DFT results

GGA-PBEsol gives Co7Cu [C2/m] (+0.5% uniaxial strain along [001]) a net magnetic moment μ of 1.4 μB/atom.